DFT results

DFT (r2SCAN) gives BiGaO3 (Pcca) a frequency of the lowest Γ-point optical mode (negative values denote imaginary frequencies) of 19.90 cm⁻¹, an orientationally averaged electronic relative permittivity ε_r,∞ of 4.772 and a directionally averaged long-wavelength refractive index of 2.185.
DFT (PBEsol) gives ZrNi4Cu (F-43m) a V/N of 12.2 Å3/atom.
HSE12s predicts that Y3CuSnS7 (P6_3) has a computed energy gap of 2.64 eV.
DFT (PBEsol) predicts that NbMoN (P4/nmm) (remark: doubtful) has an unscreened plasma frequency along c of 2.614 eV.
PET-MAD-S 1.6+D3(BJ) (machine-learned potential) gives Sb2STeSe (P2/m) a compression modulus of 32 GPa.
DFT (r2SCAN) predicts that Co2Si (Fm-3m) has a frequency of the lowest Γ-point optical mode (negative values denote imaginary frequencies) of 239.2 cm⁻¹.
DFT (r2SCAN) gives YGaSi2O7 (C2) a mass per unit volume of 4.339 g/cm³, a mean nearest-neighbor separation of 1.706 Å, a lattice parameter along the a axis of 6.582 Å, a cell parameter along the b axis of 8.386 Å, a c lattice constant of 4.605 Å and a conventional unit cell angle β of 100.3 degrees.
HSEsol predicts that V2ReCuAs2 (Imma) has a V/N of 13.8 Å3/atom.
DFT (PBEsol) gives Ti2Ru5Ir (Amm2) a Debye temperature (elastic) of 414.8 K.
PET-OMAD-S+D3(BJ) (machine-learned potential) predicts that B1 BaO (pressurized to 2 GPa) has a V/N of 19.8 Å3/atom.
PBEsol+DMFT gives Hf2MoIn (P4/mmm) a computed energy gap of 0.00 eV.
DFT (PBEsol) gives VP2 (C2/m) a V/N of 13.2 Å3/atom.
DFT (PBEsol) predicts that Ni5Al3 (Cmmm) (+1% equibiaxial strain in (010)) has a frequency of the lowest Γ-point optical mode (negative values denote imaginary frequencies) of 121.2 cm⁻¹.
GFN1-xTB (tight binding) gives RuCo2NiSi8 (P4/mmm) (remark: doubtful: it relaxed to a cell whose proportions differ from the given one's by over 8%) an arithmetic mean of the Voigt and Reuss shear moduli of 29.20 GPa, a Young's modulus (Voigt–Reuss–Hill average) of 81.59 GPa, a C11 of 187.5 GPa, a C12 of 114.0 GPa, a C13 of 127.8 GPa and a C33 of 126.3 GPa.
hybrid DFT (HSE06) predicts that LuRhF6 (R-3) (remark: doubtful: it relaxed to a cell whose proportions differ from the given one's by over 8%; without LO-TO splitting) has a highest Γ-point phonon frequency of 649 cm⁻¹.
DFT (r2SCAN) predicts that BeZn4SeTe4 (R3m) (remark: without LO-TO splitting) has a highest Γ-point phonon frequency of 468 cm⁻¹.
rVV10 gives ZrSn2S4Se2 (P3m1) (uniaxial [11-20] strain of +3%) (remark: without LO-TO splitting) a highest Γ-point phonon frequency of 314 cm⁻¹.
HSE06+D3(BJ) gives TaNb3S8 (C2/m) a heat of formation of -1.23 eV atom⁻¹.
HSEsol predicts that PbSn5S6 (C2/m) has a V/N of 23.9 Å3/atom.
hybrid DFT (HSE06) predicts that NbRu5Al4 (P4/mmm) has a frequency of the lowest Γ-point optical mode (negative values denote imaginary frequencies) of 75.93 cm⁻¹.
HSEsol gives Zr2Cd (I4/mmm) a computed energy gap of 0.00 eV.
hybrid DFT (HSE06) predicts that KAs4O6Br (P6/mmm) (lattice parameters set to KAs4O6Cl values) has a computed E_g (direct) of 4.594 eV.
DFT (r2SCAN) predicts that PbSc2RuO6 (R3) (remark: without LO-TO splitting) has a highest Γ-point phonon frequency of 628 cm⁻¹.
PET-OMAD-S (machine-learned potential) predicts that CaLuS2 (P6_3/mmc) has a compression modulus of 70 GPa.